Compound	Case	Theory	Remark	Result
amorphous SiO2 with 4.1 OH per nm²	reaction O-H* + Mo(MeCp)(CO)2(NO) → O-Mo(CO)2(NO)* + MeCpH (Mo(MeCp)(CO)2(NO) = dicarbonyl(methylcyclopentadienyl)(nitrosyl)molybdenum) at a full inhibitor layer of bis(dimethylamino)dimethylsilane (bound by SiMe2(NMe2)2 + H* → SiC4H12N* + C2H7N; 2.1 per nm²), 1.45 nm² cell	HSE06-D3(BJ)//r2SCAN+rVV10	not checked against measurements; from a constrained structure, not a true saddle; one patch of a glass that a learned potential made; the slab has a lower form	saddle-point energy relative to the isolated reactants 1.19 eV; activation barrier relative to the adsorbed state 2.01 eV; E$_{TS}$(inhibited) − E$_{TS}$(uninhibited), each at its best site 0.65 eV
amorphous Si$_{3}$N$_{4}$ with 4.3×10¹⁴ cm⁻² NH$_{2}$ and 4.3×10¹⁴ cm⁻² NH	reaction Mo(CO)6 → MoC6O6(NH2)* (in which the surface's Si-N bond parts, with what it took from the surface in brackets) at a full inhibitor layer of octylphosphonic acid (bound by OctPO3H2 + NH2* → PC8H18O3* + NH3; 4.3 per nm²), less one molecule per cell,, lateral cell area: 1.16 nm²	ωB97M-V//r2SCAN+rVV10	not checked against measurements; from a constrained structure, not a true saddle; its edge-sharing tetrahedra may be unusually reactive; one patch of a glass that a learned potential made; the reference layer relaxed to a lower form; the slab has a lower form	saddle-point energy relative to the isolated reactants 4.02 eV; activation barrier relative to the adsorbed state 4.56 eV; E$_{TS}$(inhibited) − E$_{TS}$(uninhibited), each at its best site 2.85 eV
amorphous MoO3 with 4.1 OH per nm² (a model of molybdenum's native oxide), carrying the product of O-H* + Mo(NMe2)4 → O-Mo(NMe2)3* + HNMe2	reaction Mo(NMe2)3* + H2 → MoH(NMe2)2* + HNMe2, lateral cell area: 1.46 nm²	HSE06-D3(BJ)//r2SCAN+rVV10	not checked against measurements; a spin crossing wasn't calculated; its electronic state is in doubt; one patch of a glass that a learned potential made; the precursor's own reaction is doubtful	saddle-point energy relative to the isolated reactants 0.72 eV
model of the native oxide film on cobalt, wurtzite CoO(0001) with bridging OH at a surface density of 5.7 nm⁻²	reaction MoCl5 → MoCl4* + Cl* at a full inhibitor layer of 3-hexyne (bound by hexyne + H* → C6H11*; 2.8 per nm²), less one molecule per cell,, lateral cell area: 1.40 nm²	r2SCAN+rVV10	not checked against measurements	saddle-point energy relative to the isolated reactants -2.85 eV; activation barrier relative to the adsorbed state 0.28 eV; E$_{TS}$(inhibited) − E$_{TS}$(uninhibited), each at its best site 1.23 eV
clean Cu(111)	reaction HfCp(OMe)3 → Hf(C5H5)(OMe)2* + OMe* (HfCp(OMe)3 = (cyclopentadienyl)trimethoxohafnium) at a full inhibitor layer of acetylacetone (enol) (bound by Hacac → C5H7O2* + ½ H2; 2.7 per nm²), lateral cell area: 1.48 nm²	rev-vdW-DF2//r2SCAN+rVV10	not checked against measurements; an unconfirmed saddle; the inhibitors move aside, over an unknown barrier	saddle-point energy relative to the isolated reactants 0.04 eV; activation barrier relative to the adsorbed state 0.50 eV; E$_{TS}$(inhibited) − E$_{TS}$(uninhibited), each at its best site 0.21 eV
a-HfO$_{2}$ with a surface OH coverage of 6.7 per nm²	reaction O-H* + HfCpCl3 → O-Hf(C5H5)Cl2* + HCl (HfCpCl3 = trichloro(cyclopentadienyl)hafnium) at a full inhibitor layer of butanethiol (bound by BuSH + OH* → C4H9S* + H2O; 3.3 per nm²), less one molecule per cell,, lateral cell area: 1.19 nm²	rev-vdW-DF2//r2SCAN+rVV10	not checked against measurements; one patch of a glass that a learned potential made	saddle-point energy relative to the isolated reactants -0.49 eV; activation barrier relative to the adsorbed state 0.80 eV; E$_{TS}$(inhibited) − E$_{TS}$(uninhibited), each at its best site 0.46 eV; final-state energy with products adsorbed, relative to reactants at infinite separation -0.75 eV; overall energy change of reaction from isolated reactants to isolated products -0.47 eV
bare Ru(0001)	reaction [C8H17S]* + HfCp(NMe2)3 → NMe2* + [C8H17S]Hf(C5H5)(NMe2)2 (HfCp(NMe2)3 = (cyclopentadienyl)tris(dimethylamido)hafnium) at a full inhibitor layer of 1-octanethiol (bound by OctSH → C8H17S* + ½ H2; 5.7 per nm²), less one molecule per cell,, 1.57 nm² cell	rev-vdW-DF2//r2SCAN+rVV10	not checked against measurements; from a constrained structure, not a true saddle; the reference layer relaxed to a lower form	saddle-point energy relative to the isolated reactants 5.47 eV; activation barrier relative to the adsorbed state 6.01 eV
bare TiN(100) slab	reaction TiBr4 → TiBr3* + Br* at a full inhibitor layer of aniline (bound by aniline → C6H6N* + ½ H2; 4.5 per nm²), less one molecule per cell,, lateral cell area: 1.78 nm²	r2SCAN+rVV10	not checked against measurements; from a constrained structure, not a true saddle; the top may be a constrained point on the way into the layer	saddle-point energy relative to the isolated reactants -0.20 eV; E$_{TS}$(inhibited) − E$_{TS}$(uninhibited), each at its best site 3.17 eV